| Compound | Symmetry | Functional | Remark | E_f [eV per atom] |
|---|---|---|---|---|
| Hg2Zn3Te5 | I-4m2 | DFT-PBEsol | - | -0.3 |
| SnGe2SiTe5S3 | P1 | SCAN+rVV10 | doubtful: it includes the strain energy of another functional's geometry | -0.2 |
| Ti2MoC3 | Pnma | DFT-PBEsol | - | -0.7 |
| CoNi₂Zn | #139 | r2SCAN+rVV10 | - | -0.1 |
| Au₄InGa₂ | #166 | r2SCAN+SOC | doubtful: it includes the strain energy of another functional's geometry | -0.1 |
| Sc₅GeS₄ | #87 | DFT-HSE06 | doubtful: it includes the strain energy of another functional's geometry | -1.9 |
| UWC2 | Pnma | PET-OMat-S (machine-learned potential) | - | -0.4 |
| AuAg₂ | #71 | SevenNet-0 (machine-learned potential) | - | -0.1 |
| Ag₇Cu₃ | #123 | DFT-r2SCAN | - | 0.0 |
| BaSr₃S₂H₄ | #8 | DFT-PBEsol | - | -1.2 |
| ZnSnPSb | #9 | DFT-PBEsol | - | -0.1 |
| Ba₂Ca₇ | #162 | DFT-PBEsol | - | 0.0 |
| Ni₄InSb | #63 | MACE-MPA-0 (machine-learned potential) | - | -0.2 |
| Zn3CuSn3SiP8 | C2 | DFT-r2SCAN | - | -0.2 |
| Pt₄SeS₅Te₂ | #1 | HSE06+D3(BJ) | doubtful: it includes the strain energy of another functional's geometry | -0.5 |
| ordered Cd₀.₅Zn₀.₅Se | #31 | PET-MAD-S 1.6 (machine-learned potential) | - | -0.8 |